Computed values

PBEsol on HSE06 geometries predicts that a defect pair of an O vacancy and substitutional S on the O site (V_{O}–S_{O}) in baddeleyite-type hafnium oxide (charge +1, spin 1/2, on the O site with 3 Hf at a mean 2.08 Å and the O site with 3 Hf at a mean 2.08 Å, about C1 symmetry, nucleus: Hf with 6 O at 2.03 to 2.24 Å and 1 S at 3.24 Å, 3.43 Å from the atom with the most spin) (remark: hardly checked against measurements for such a metal; the orbital term is left out, and may be large; the isotropic part lacks core polarization) has an isotropic ¹⁷⁷Hf hyperfine coupling a of 130 MHz and an axial ¹⁷⁷Hf hyperfine coupling b (A∥ = a + 2b) of 9.42 MHz.